Simulation summary

## rhombohedral intermetallic Ta6Mo in R-3m
r2SCAN+SOC results
near-Fermi-level density of states (DOS, window half-width ≈ 0.4 eV): 1.133 states/eV per atom

## Mg8Rh2Au in P-1
WC results
near-Fermi-level density of states (DOS, window half-width ≈ 0.4 eV): 0.353 states/eV per atom